Calculated properties

| Compound | Space group | Case | Method | Remark | Result |
|---|---|---|---|---|---|
| Zr12PdIn3 | P4/mmm | Ti substituting for Zr (Ti_{Zr}) (site 3 of 5), dopant: Ti, 8.33% | WC | - | density of states within about 0.4 eV of the Fermi level 1.087 states/eV per atom |
| WPd12 | Im-3 | neutral Pd vacancy, 26-atom cell | PBEsol | - | density of states within about 0.4 eV of the Fermi level 1.115 states/eV per atom |
| Hf10VSnSb4 | C2 | Bi substituting for Sb (Bi_{Sb}), site fraction 1/8 | optB86b-vdW | - | density of states within about 0.4 eV of the Fermi level 0.820 states/eV per atom |
| SrYPt2P2 | P-3m1 | Se substituting for P (Se_{P}), site fraction 1/8 | r2SCAN | - | density of states within about 0.4 eV of the Fermi level 0.249 states/eV per atom |
| Nb4Mn3Fe | Pmmm | neutral antisite Fe on the Nb sublattice (Fe_{Nb}) (next to 4 Fe and 4 Mn), supercell size: 32 atoms | r2SCAN | - | density of states within about 0.4 eV of the Fermi level 0.532 states/eV per atom; spin polarisation near the Fermi level 16.83 %; net spin moment of the cell 7.93 μB; largest spin moment on one atom 3.168 μB |
| Sr2AuAg3Al4 | P-4m2 | neutral He interstitial (He_{i}), supercell size: 30 atoms | HSE06 | - | density of states within about 0.4 eV of the Fermi level 0.381 states/eV per atom |
| CaNiGa6 | P4/mmm | In substituting for Ga (In_{Ga}) (9-fold site), site fraction 1/24 | PBEsol | - | density of states within about 0.4 eV of the Fermi level 0.281 states/eV per atom |
| Ta3Nb5Pb | Imm2 | - | r2SCAN | doubtful: the cells may differ in a second way, such as a distortion that only some of them made, so their differences needn't come from the stated change | density of states within about 0.4 eV of the Fermi level 0.869 states/eV per atom; energy of mixing from Nb8Pb and Ta8Pb in the I4/mmm structure -2.428 meV/atom |
| 3R-NbSe2 | - | Ta substituting for Nb (Ta_{Nb}), dopant: Ta, 14.3% | HSE06+D3(BJ) | doubtful: the cells may differ in a second way, such as a distortion that only some of them made, so their differences needn't come from the stated change | density of states within about 0.4 eV of the Fermi level 0.436 states/eV per atom |
| Si3CGe2 | P3m1 | As substituting for Ge (As_{Ge}) (site 1 of 2), site fraction 1/8 | r2SCAN+rVV10 | - | density of states within about 0.4 eV of the Fermi level 0.118 states/eV per atom |
| TaNbWSi6 | Fmm2 | neutral missing Si atom (V_{Si}) (next to 3 Nb, 5 Si, 1 Ta and 1 W), supercell size: 27 atoms | PBEsol | - | density of states within about 0.4 eV of the Fermi level 0.394 states/eV per atom |
| Sr3Pt4Ge2 | C2/m | Ba substituting for Sr (12-fold site), 1 in 9 | r2SCAN | - | density of states within about 0.4 eV of the Fermi level 0.409 states/eV per atom |
| Rh9BiP5 | P2 | pair in the far arrangement | LDA | - | density of states within about 0.4 eV of the Fermi level 0.428 states/eV per atom |
| ScZr2As | Cmcm | Si substituting for As (Si_{As}), site fraction 1/6 | PBEsol | - | density of states within about 0.4 eV of the Fermi level 0.888 states/eV per atom |
| WPO5 | C2/c | N substituting for O (N_{O}) (site 1 of 3), site fraction 1/20 | r2SCAN | - | density of states within about 0.4 eV of the Fermi level 0.370 states/eV per atom |
| ScAu8Ga2 | P-1 | - | r2SCAN | - | density of states within about 0.4 eV of the Fermi level 0.278 states/eV per atom |